tetragonal Nb<sub>5</sub>Se<sub>4</sub> (space group No. 87), sulfur dopant on a selenium site, 1 in 12 / DFT-r2SCAN / substitutional energy: -0.50 eV